crystal & space group & functional & volume-specific absorption cross-section σ$_{abs}$/V of a small sphere in H₂O (400–700 nm) [μm²/μm³] & volume-specific absorption cross-section σ$_{abs}$/V of a small sphere in H₂O (700–1350 nm) [μm²/μm³] \\
\hline
YPd$_4$CuZn$_2$ & #166 & DFT (r2SCAN) & 21 & 5.0 \\
Sr$_2$Ag$_4$Zn$_3$Al & #115 & DFT (r2SCAN) & 23 & 3.0 \\
Sr$_2$PdRhN$_2$ & #47 & DFT (r2SCAN) & 27 & 8.4 \\
Ta$_5$AlSi$_2$ & #140 & DFT (r2SCAN) & 13 & 4.7 \\
ZnIn$_6$Ga & #38 & DFT (r2SCAN) & 3.5 & 0.95 \\
WRh2Ir & Cmcm & DFT (r2SCAN) & 5.5 & 3.1 \\
LaIrZn$_2$ & #160 & DFT (r2SCAN) & 17 & 5.3 \\
InGaBi & #107 & r²SCAN+rVV10 & 4.7 & 1.7 \\
Pt$_2$PdAl & #69 & DFT (r2SCAN) & 13 & 5.0 \\
BaAu$_2$BiP & #11 & r²SCAN+rVV10 & 15 & 8.5 \\
Y4Mg3Cu & P4/mmm & DFT (r2SCAN) & 22 & 7.2 \\
Ti$_3$AuC & #63 & DFT (r2SCAN) & 16 & 5.1 \\
Rh5Sn & Cmmm & DFT (r2SCAN) & 11 & 2.4 \\
LaRu$_2$SiP & #107 & DFT (r2SCAN) & 14 & 7.6 \\
antiperovskite Ti$_3$AlC & - & DFT (r2SCAN) & 10 & 4.9 \\
MgPd$_{15}$Cu$_4$ & #123 & DFT (r2SCAN) & 17 & 3.7 \\
Sr$_2$CuH$_6$ & #139 & DFT (r2SCAN) & 9.9 & 31 \\
Ag$_7$Zn$_2$Al$_2$ & #44 & DFT (r2SCAN) & 17 & 2.7 \\
Mg6ZnIn5 & P2/m & DFT (r2SCAN) & 5.5 & 3.0 \\
Sc$_5$AuZn$_4$ & #123 & DFT (r2SCAN) & 19 & 7.9 \\
V$_2$WFe & #51 & DFT (r2SCAN) & 11 & 3.6 \\
MgInSn$_6$ & #123 & DFT (r2SCAN) & 4.5 & 1.2 \\
Ca$_4$Zn$_3$Al & #166 & DFT (r2SCAN) & 27 & 9.0 \\
V3Mn2Rh & P4/mmm & DFT (r2SCAN) & 12 & 4.9 \\